Computed values

CaLa2VO6 (P21/c)
functional: r²SCAN+U
vibrational free energy (50 K): 57 meV/atom
vibrational free energy (100 K): 55 meV/atom
vibrational free energy (200 K): 44 meV/atom
vibrational free energy (298 K): 26 meV/atom
vibrational free energy (600 K): -70 meV/atom
vibrational free energy (1000 K): -253 meV/atom

SrIr2B2 (Fddd)
functional: r2SCAN
vibrational free energy (50 K): 55 meV/atom
vibrational free energy (100 K): 52 meV/atom
vibrational free energy (200 K): 39 meV/atom
vibrational free energy (298 K): 17 meV/atom
vibrational free energy (600 K): -89 meV/atom
vibrational free energy (1000 K): -286 meV/atom

HfF4 (P42/m)
functional: r2SCAN
vibrational free energy (50 K): 56 meV/atom
vibrational free energy (100 K): 55 meV/atom
vibrational free energy (200 K): 45 meV/atom
vibrational free energy (298 K): 27 meV/atom
vibrational free energy (600 K): -67 meV/atom
vibrational free energy (1000 K): -249 meV/atom

ZnSnF4 (P1, triclinic)
functional: r2SCAN
vibrational free energy (50 K): 41 meV/atom
vibrational free energy (100 K): 37 meV/atom
vibrational free energy (200 K): 21 meV/atom
vibrational free energy (298 K): -5 meV/atom
vibrational free energy (600 K): -126 meV/atom
vibrational free energy (1000 K): -345 meV/atom

gallosilicate sodalite Na4Ga3Si3O12Cl
functional: r2SCAN
vibrational free energy (50 K): 76 meV/atom
vibrational free energy (100 K): 75 meV/atom
vibrational free energy (200 K): 65 meV/atom
vibrational free energy (298 K): 48 meV/atom
vibrational free energy (600 K): -38 meV/atom
vibrational free energy (1000 K): -206 meV/atom

Ag2GeO3 (P212121, orthorhombic)
functional: r2SCAN
vibrational free energy (50 K): 55 meV/atom
vibrational free energy (100 K): 51 meV/atom
vibrational free energy (200 K): 34 meV/atom
vibrational free energy (298 K): 9 meV/atom
vibrational free energy (600 K): -105 meV/atom
vibrational free energy (1000 K): -312 meV/atom

Ba2SrGa2As4 (C2/m, monoclinic)
functional: r²SCAN+rVV10
vibrational free energy (50 K): 22 meV/atom
vibrational free energy (100 K): 17 meV/atom
vibrational free energy (200 K): -9 meV/atom
vibrational free energy (298 K): -45 meV/atom
vibrational free energy (600 K): -201 meV/atom
vibrational free energy (1000 K): -469 meV/atom

K4Cu2SbAs (Amm2)
functional: r²SCAN+rVV10
vibrational free energy (50 K): 20 meV/atom
vibrational free energy (100 K): 13 meV/atom
vibrational free energy (200 K): -15 meV/atom
vibrational free energy (298 K): -55 meV/atom
vibrational free energy (600 K): -221 meV/atom
vibrational free energy (1000 K): -501 meV/atom